| Compound | Symmetry | Functional | Spectral extent of optical hyperbolicity [eV] | Mean imaginary dielectric constant ε₂ due to interband transitions at wavelengths of 800 to 2500 nm |
|---|---|---|---|---|
| Ca-Ir-Al compound CaIr2Al3 | No. 63 | r²SCAN | 0.00 | 39 |
| Cu-Ag-Zn-Al compound Cu2AgZn2Al2 | No. 12 | r²SCAN | 0.00 | 42 |
| La3Ni4In7 | C2/m | r²SCAN | 0.00 | 48 |
| Pd8Pt2Sb (palladium platinum antimonide) | No. 12 | r²SCAN | 0.00 | 63 |